DFT results

We ran r2SCAN+rVV10 on VTa2Se6 [C2/m] (no spin) and found that its calculated electronic band gap is 0.00 eV. We ran HSE06 on ordered Cd0.125Zn0.875InPS [P1] and found that its calculated electronic band gap is 1.67 eV. In the lab, NaNbO3 (Pbcm) shows a band gap of 3.4 eV (approximate typical value). We ran HSE06 on ilmenite-type NaNbO3 [R-3] and found that its calculated electronic band gap is 5.67 eV. We ran HSE06 on CuSc3N [Imma] and found that its calculated electronic band gap is 0.00 eV. When Al2MgSe2S2 [R-3m] is calculated with HSE06, the calculated electronic band gap is 3.30 eV. When Tl3LiO2 [C2/m] is calculated with HSE06, the calculated electronic band gap is 1.61 eV. In experiments on DyMo6Se8 (R-3), the band gap is 0 eV (Chevrel phase, rhombohedral, a metal, no gap). We ran r²SCAN on DyMo6Se8 [R-3] (remark: 4f levels left out) and found that its calculated electronic band gap is 0.00 eV. When InBF4 [Pnma] is calculated with DD-RSH-CAM with spin-orbit coupling, the calculated electronic band gap is 7.00 eV. When Sc4AgS2 [Cmcm] is calculated with HSE06, the calculated electronic band gap is 0.00 eV. When ordered Hg0.125Zn0.875TeO4 [C2] is calculated with HSE06 with spin-orbit coupling, the calculated electronic band gap is 2.09 eV. We ran HSE06 on PdAg18N6Se5O18 [P1] and found that its calculated electronic band gap is 0.76 eV. We ran HSE06 on PdSnSe [P213] and found that its calculated electronic band gap is 0.00 eV.